Simulation summary

According to DFT-LDA, orthorhombic Ta$_{2}$RuCu (space group Cmmm, orthorhombic) has a D(E) averaged from about 0.2 eV below to about 0.2 eV above E$_{F}$ of 0.723 states/eV per atom and a mean magnitude of the group velocity on the Fermi surface of 4.951 10⁵ m/s.

At the DFT-LDA level, tetragonal Pt$_{8}$NiPd (space group P4/m, tetragonal) shows a D(E) averaged from about 0.2 eV below to about 0.2 eV above E$_{F}$ of 1.772 states/eV per atom, a spin polarisation in the vicinity of the Fermi level of -15.05 % and a max. atomic spin moment m$_{s}$ of 0.629 μ_B.

According to HSE06 hybrid DFT, tetragonal TaPdAl (space group I4mm, tetragonal) has a D(E) averaged from about 0.2 eV below to about 0.2 eV above E$_{F}$ of 0.295 states/eV per atom, a mean magnitude of the group velocity on the Fermi surface of 5.333 10⁵ m/s, a G$_{VRH}$ of 90.07 GPa, an isotropic Young's modulus in the Voigt–Reuss–Hill (VRH) scheme of 233.1 GPa, an elastic stiffness c11 of 318.6 GPa and an elastic stiffness c12 of 114.0 GPa.

At the DFT-LDA level, triclinic FeN$_{4}$ (space group P$\bar{1}$, triclinic) shows a D(E) averaged from about 0.2 eV below to about 0.2 eV above E$_{F}$ of 0.359 states/eV per atom, a spin polarisation in the vicinity of the Fermi level of -40.78 % and a max. atomic spin moment m$_{s}$ of 0.133 μ_B.

At the r2SCAN+rVV10 level, HfZrMoCu (space group F-43m) shows a D(E) averaged from about 0.2 eV below to about 0.2 eV above E$_{F}$ of 0.668 states/eV per atom and a mean magnitude of the group velocity on the Fermi surface of 4.373 10⁵ m/s.

At the r2SCAN meta-GGA level, tetragonal SrNb$_{2}$Cu$_{2}$ (space group I4/mmm, tetragonal) shows a D(E) averaged from about 0.2 eV below to about 0.2 eV above E$_{F}$ of 0.989 states/eV per atom.

At the LDA+SOC level, rhombohedral AuMnS$_{2}$ (space group R$\bar{3}$m, rhombohedral) shows a D(E) averaged from about 0.2 eV below to about 0.2 eV above E$_{F}$ of 0.298 states/eV per atom, a max. atomic spin moment m$_{s}$ of 1.895 μ_B and a maximum absolute m$_{orb}$ over all atomic sites of 0.024 μ_B.

According to MS0, tetragonal SrPt$_{2}$SiAl (space group I$\bar{4}$m2, tetragonal) (lattice parameters set to SrPt$_{2}$GaAl values) has a D(E) averaged from about 0.2 eV below to about 0.2 eV above E$_{F}$ of 0.449 states/eV per atom.

According to r2SCAN-L, orthorhombic CoNiSi$_{2}$ (space group Pmc2$_{1}$, orthorhombic) has a D(E) averaged from about 0.2 eV below to about 0.2 eV above E$_{F}$ of 0.326 states/eV per atom.

According to SCAN+rVV10, trigonal Sn$_{3}$C$_{3}$Si$_{2}$ (space group P3m1, trigonal) has a D(E) averaged from about 0.2 eV below to about 0.2 eV above E$_{F}$ of 0.175 states/eV per atom.

According to DFT-LDA, tetragonal LaTi$_{2}$Ir$_{2}$ (space group I4/mmm, tetragonal) has a D(E) averaged from about 0.2 eV below to about 0.2 eV above E$_{F}$ of 0.970 states/eV per atom.

At the DFT-LDA level, orthorhombic Pt$_{2}$CuAl (space group Pmmm, orthorhombic) shows a D(E) averaged from about 0.2 eV below to about 0.2 eV above E$_{F}$ of 0.224 states/eV per atom and a mean magnitude of the group velocity on the Fermi surface of 8.740 10⁵ m/s.

According to DFT-LDA, hexagonal RbCd$_{5}$ (space group P6/mmm, hexagonal) (lattice parameters set to RbAu$_{5}$ values) has a D(E) averaged from about 0.2 eV below to about 0.2 eV above E$_{F}$ of 0.438 states/eV per atom.

At the PBEsol+SOC level, BaCoPtP2 (space group I-4m2) shows a D(E) averaged from about 0.2 eV below to about 0.2 eV above E$_{F}$ of 0.770 states/eV per atom, a max. atomic spin moment m$_{s}$ of 0.892 μ_B and a maximum absolute m$_{orb}$ over all atomic sites of 0.020 μ_B.

At the revTPSS level, hexagonal Ir$_{2}$Cu$_{3}$Al$_{3}$ (space group P$\bar{6}$2m, hexagonal) shows a D(E) averaged from about 0.2 eV below to about 0.2 eV above E$_{F}$ of 0.273 states/eV per atom.

According to r2SCAN meta-GGA, W3NbC4 (space group P-6m2) has a D(E) averaged from about 0.2 eV below to about 0.2 eV above E$_{F}$ of 0.295 states/eV per atom.

At the r2SCAN meta-GGA level, rhombohedral GeSi$_{6}$C (space group R3m, rhombohedral) (at 10 GPa) shows a D(E) averaged from about 0.2 eV below to about 0.2 eV above E$_{F}$ of 0.036 states/eV per atom.

According to AM05, Mn3HgSe2Te2 (space group P3m1) (remark: not the ground state) has a D(E) averaged from about 0.2 eV below to about 0.2 eV above E$_{F}$ of 0.337 states/eV per atom, a spin polarisation in the vicinity of the Fermi level of -74.13 % and a max. atomic spin moment m$_{s}$ of 4.328 μ_B.

According to HSE06 hybrid DFT, trigonal MnTe$_{2}$ (space group P$\bar{3}$m1, trigonal) has a D(E) averaged from about 0.2 eV below to about 0.2 eV above E$_{F}$ of 0.351 states/eV per atom, a spin polarisation in the vicinity of the Fermi level of 66.03 % and a max. atomic spin moment m$_{s}$ of 4.099 μ_B. Experimentally, MnTe2 (cubic, Pa-3) has an ordered moment of 5 μB (for Mn, 4.2 K).

At the rev-vdW-DF2 level, trigonal ZnSbAs (space group P3m1, trigonal) shows a D(E) averaged from about 0.2 eV below to about 0.2 eV above E$_{F}$ of 0.397 states/eV per atom and a mean magnitude of the group velocity on the Fermi surface of 8.647 10⁵ m/s.

At the r2SCAN meta-GGA level, tetragonal Mo$_{5}$NbRh$_{2}$ (space group P$\bar{4}$m2, tetragonal) shows a D(E) averaged from about 0.2 eV below to about 0.2 eV above E$_{F}$ of 1.163 states/eV per atom.

According to PBEsol+SOC, tetragonal Pd$_{2}$Cu$_{2}$InSn (space group I4mm, tetragonal) (-0.8% equibiaxial strain in (110)) has a D(E) averaged from about 0.2 eV below to about 0.2 eV above E$_{F}$ of 0.425 states/eV per atom.

According to HSEsol, Sn2Si3C4Ge (space group R3m) (at 4.5 GPa) has a D(E) averaged from about 0.2 eV below to about 0.2 eV above E$_{F}$ of 0.087 states/eV per atom.

According to DFT (PBEsol), tetragonal NbAu (space group P4/mmm, tetragonal) has a D(E) averaged from about 0.2 eV below to about 0.2 eV above E$_{F}$ of 0.874 states/eV per atom, a mean magnitude of the group velocity on the Fermi surface of 5.280 10⁵ m/s, a G$_{VRH}$ of 72.65 GPa, an isotropic Young's modulus in the Voigt–Reuss–Hill (VRH) scheme of 194.3 GPa, an elastic stiffness c11 of 271.5 GPa and an elastic stiffness c12 of 126.7 GPa.